RuCaC in P4/nmm by r²SCAN => ΔHf 0.0 eV/atom